1. InBi3Te3 (space group R3m), +1% biaxial strain in the (0001) plane: optB88-vdW strain-induced change in total energy 0.461 meV per atom, average in-plane stress (tensile positive) 0.324 GPa
2. W4TaC5 (space group P-6m2, #187), +4.5% biaxial strain in the (0001) plane: SevenNet-l3i5 (machine-learned potential) strain-induced change in total energy 86.68 meV per atom, average in-plane stress (tensile positive) 25.89 GPa
3. ZrSi3O8 (space group Fmm2), -1% uniaxial strain along [001]: rigid-ion Morse (force field) strain-induced change in total energy 0.513 meV per atom, longitudinal stress in uniaxial tension (+) or compression (−) -0.751 GPa
4. WHfO5 (space group Pmn21, #31), -2% biaxial strain in the (010) plane: GGA-PBE strain-induced change in total energy 15.62 meV per atom, average in-plane stress (tensile positive) -8.665 GPa
5. ordered Ga0.125Al0.875N (space group Pmm2, #25), +1% uniaxial strain along [001]: GGA-PBEsol strain-induced change in total energy 0.566 meV per atom, longitudinal stress in uniaxial tension (+) or compression (−) 1.788 GPa
6. Ag2NiSn (space group Pmn21), -2.4% biaxial strain in the (010) plane, other dimensions held: PET-OMat-S (machine-learned potential) strain-induced change in total energy 13.81 meV per atom, average in-plane stress (tensile positive) -5.804 GPa
7. MgZnO2 (space group P-4m2), +1% biaxial strain in the (001) plane: rigid-ion Morse (force field) strain-induced change in total energy 0.470 meV per atom, average in-plane stress (tensile positive) 0.613 GPa
8. ordered ZnSe0.4Te0.6 (space group R3m, #160), -1% biaxial strain in the (10-10) plane: SevenNet-0+D3(BJ) (machine-learned potential) strain-induced change in total energy 1.172 meV per atom, average in-plane stress (tensile positive) -0.733 GPa
9. ordered Sb2S1.5Se1.5 (space group P21/m, #11), +1% biaxial strain in the (001) plane, other dimensions held: PET-MAD-S 1.6+D3(BJ) (machine-learned potential) strain-induced change in total energy 1.278 meV per atom, average in-plane stress (tensile positive) 0.756 GPa
10. H4MgCdO4, sheet, +1% biaxial strain in its plane: r²SCAN strain-induced change in total energy 0.671 meV per atom, mean normal membrane stress (tension positive) 0.817 N/m
11. BaAuInAs2 (space group P3m1), +3% uniaxial strain along [0001], other dimensions held: optB88-vdW strain-induced change in total energy 5.299 meV per atom, longitudinal stress in uniaxial tension (+) or compression (−) 1.912 GPa
12. Pt2BaS3 (space group P41212, #92), +1.6% biaxial strain in the (001) plane: GGA-PBE strain-induced change in total energy 3.204 meV per atom, average in-plane stress (tensile positive) 1.414 GPa
13. aluminum orthoniobate (space group Cmmm, #65), +2.4% biaxial strain in the (010) plane, other dimensions held: MACE-MPA-0 (machine-learned potential) strain-induced change in total energy 20.48 meV per atom, average in-plane stress (tensile positive) 12.16 GPa
14. wurtzite BeO (space group P63mc), +1.6% uniaxial strain along [0001], other dimensions held: Tersoff (force field) strain-induced change in total energy 2.900 meV per atom, longitudinal stress in uniaxial tension (+) or compression (−) 7.745 GPa
15. GeSc2SeTe3 (space group Imm2), +1.5% uniaxial strain along [001]: MACE-MPA-0 (machine-learned potential) strain-induced change in total energy 0.817 meV per atom, longitudinal stress in uniaxial tension (+) or compression (−) 0.599 GPa
16. ordered Ga0.5Al0.5Sb (space group R3m, #160), +1.12% shear strain between [1-100] and [11-20]: GGA-PBEsol strain-induced change in total energy 0.367 meV per atom, shear stress 0.365 GPa